{"formula": "gas-phase reaction cyclo[CH(SiH3)CHCHCHCH] → cyclo[C(SiH2)CHCHCHCH] + H2", "xc": "r2SCAN+rVV10//PBE0-D3(BJ)", "remark": "the same calculation in ωB97M-V missed its lab check on main-group barriers", "activation enthalpy at 298 K (one step) [kJ mol⁻¹]": 282.7}
{"formula": "splitting of surface-bound BH into adsorbed boron and hydrogen atoms on Mo(321)", "xc": "RPBE//rev-vdW-DF2", "ETS − EIS, with the adsorbed reactant as initial state [eV]": 0.39}
{"formula": "tetragonal (P42/nmc) ZrO2 with Ge on 6.25% of the cation sites", "case": "clamped to the polar phase's (111) plane at +3% biaxial strain, in its own lowest orientation, one quasi-random Zr30Ge2O64 cell", "xc": "r2SCAN+rVV10", "remark": "the tetragonal cell is distorted, and is tetragonal only on average", "cell volume normalised by the number of cation sites [Å^3]": 34.51, "average biaxial film stress σf (compressive negative) [GPa]": 5.1}
{"formula": "aqueous-phase Si-N cleavage by HF + H3PO4 in Si(NH2)2F-NHSiH3 (SiN cluster model)", "case": "1 M pre-complexed etchant, +3 explicit H2O, associative route", "xc": "ωB97M-V/SMD//B3LYP-D4", "remark": "this method missed its lab check; the change with temperature is unreliable; probably overstates the barrier, as another protonated group would leave first; ωB97M-V's Si-N barriers are far below those from measured etch rates", "largest free energy barrier at 80 °C measured from the reactants or any preceding minimum [kJ mol⁻¹]": 37.4, "log10(k_Eyring/s⁻¹) per bond at 80 °C with 1 mol/L pre-associated etchant": 7.3, "largest free energy barrier at 160 °C measured from the reactants or any preceding minimum [kJ mol⁻¹]": 46.8, "log10(k_Eyring/s⁻¹) per bond at 160 °C with 1 mol/L pre-associated etchant": 7.3}